crystal  symmetry  system  method  result
NiPt7Al4  #6  -  r2SCAN  average DOS within approximately ±0.4 eV of the Fermi level 0.408 states/eV per atom; shear modulus (VRH average) 64.72 GPa; polycrystalline Young's modulus (Hill) 176.8 GPa; E_mix (ref. Pt2Al and Ni2Al, both Pnma) -11.72 meV per atom; Poisson's ratio (Voigt–Reuss–Hill average) 0.366; polycrystalline longitudinal elastic wave velocity vl 4.527 km s⁻¹
ScSi2NbO8  #82  substitutional gallium impurity at the silicon site (site 2 of 2), 1 in every 4 substituted  rev-vdW-DF2  M_tot per cell 0.938 μB; maximum atom-resolved spin moment 0.090 μB